Calculated properties

When the recoil ejection of HfF from the surface of amorphous HfO2 with 6.7 OH per nm², then modified (OH replaced by F: 0.8 per nm²) (center-of-mass impulse on HfF along the outward normal, with its Hf atom 1.67 Å below the highest atom and 6 Hf-O bonds to the substrate, cell area 1.19 nm², T = 0 K) is calculated with r2SCAN molecular dynamics (remark: not checked against measurements; a learned potential made the glass), the estimated outward kinetic energy E_k retained by HfF(OH)4 after ejection by a recoil of 17.28 eV is 2.32 eV and the estimated outward kinetic energy E_k retained by HfF(OH)4 after ejection by a recoil of 28.8 eV is 12.49 eV.